Within r²SCAN, NaMnSeS [#59] is found to have a calculated density of 3.87 g/cc, a formation energy ΔEcp relative to the most competing phases of -6 meV per atom and an E_coh of 3.52 eV/atom. Sc₂Co₃Al [#194] was studied in r²SCAN, where its calculated density equals 5.56 g/cc, its E_coh equals 4.69 eV/atom and its DOS(EF) equals 0.714 per eV per atom. Gd₃Si₅B [#189] was studied in GGA-PBE, where its calculated density equals 6.37 g/cc, its formation energy ΔEcp relative to the most competing phases equals 66 meV per atom, its E_coh equals 5.04 eV/atom and its DOS(EF) equals 0.58 per eV per atom. ZnTe [#223] was studied in r²SCAN+rVV10, where its calculated density equals 4.53 g/cc, its formation energy ΔEcp relative to the most competing phases equals 192 meV per atom and its E_coh equals 2.44 eV/atom. Measurements on ZnTe (F-43m) find a density of 5.636 g/cm³ (300 K). Measurements on ZnTe (ZnS type, F-43m) find a cohesive energy of 109 kcal/mol (atomization enthalpy at 298 K, thermochemical cycle). Within rev-vdW-DF2, SiH3Br [Cmc21] is found to have a calculated density of 2.14 g/cc and a formation energy ΔEcp relative to the most competing phases of 4 meV per atom. double perovskite Sr₂TmNbO₆ was studied in GGA-PBE, where its calculated density equals 6.28 g/cc and its formation energy ΔEcp relative to the most competing phases equals -21 meV per atom. Cr₂O₃ [#56] was studied in r²SCAN+U, where its calculated density equals 5.22 g/cc and its formation energy ΔEcp relative to the most competing phases equals 161 meV per atom. Experiment gives Cr2O3 (R-3c) a density of 5.21 g/cm³ (specific gravity). Within r²SCAN, La₂Rh₉Ga₆ [#191] is found to have a calculated density of 8.59 g/cc, a formation energy ΔEcp relative to the most competing phases of 153 meV per atom, an E_coh of 4.98 eV/atom and a DOS(EF) of 0.48 per eV per atom. Within r²SCAN, NiBe₅ [#216] (spin-restricted) is found to have a calculated density of 3.57 g/cc, an E_coh of 4.19 eV/atom and a DOS(EF) of 0.17 per eV per atom. Within r²SCAN, Ba₂YbReO₆ [#225] is found to have a calculated density of 8.34 g/cc, a formation energy ΔEcp relative to the most competing phases of -55 meV per atom, an E_coh of 5.92 eV/atom and a DOS(EF) of 0.49 per eV per atom. Within GGA-PBE, PtSi₂ [#205] is found to have a calculated density of 8.09 g/cc, a formation energy ΔEcp relative to the most competing phases of 156 meV per atom, an E_coh of 5.17 eV/atom and a DOS(EF) of 0.55 per eV per atom. Within GGA-PBE, Y5Ni2Te2 [Cmcm] is found to have a calculated density of 6.01 g/cc, a formation energy ΔEcp relative to the most competing phases of -15 meV per atom, an E_coh of 4.75 eV/atom and a DOS(EF) of 0.93 per eV per atom.